Calculated properties

Calculations on Ge2TeS3 [C2] with HSEsol yield an onset of strong absorption (10 per μm) of 3.090 eV, a reflectance at 589 nm of 21.18 %, a refractive index at 589 nm of 2.705, an extinction coefficient at 589 nm of 0.000, a refractive index at 193 nm of 2.030 and an extinction coefficient at 193 nm of 1.865. Calculations on Co2Pd2Cu3 [Imm2] (on the lattice of Co2Pd2Ni3) with r2SCAN meta-GGA yield a theoretical band gap of 0.00 eV. With r2SCAN meta-GGA, we obtain for HfMnCoRh [F-43m] (+1% uniaxial strain along [001], other dimensions held) a mean distance to the nearest neighbour of 2.691 Å, a shortest distance from Hf to its first shell of neighbours of 2.691 Å and a longest distance from Hf to its first shell of neighbours of 2.691 Å. With DFT-LDA, we obtain for K3NaNb4O12 [Im-3m] (remark: doubtful: it includes the strain energy of another functional's geometry) a formation energy of -2.97 eV/atom.